DFT results

[HSE06 on r2SCAN geometries] silicon [Fd-3m], In substituting for Si at the Lomer dislocation, Burgers vector 1/2⟨110⟩, line along ⟨110⟩, glide plane (001), core structure: 5/7 ring, one defect per 15.4 Å of line (remark: the same calculation in r2SCAN missed its lab check; the crystal between the cell's cores is strongly sheared): defect–dislocation binding energy at E_F = E_V + 0.23 eV, positive for attraction = 1.54 eV, defect–dislocation binding energy at E_F = E_V + 0.93 eV, positive for attraction = 1.54 eV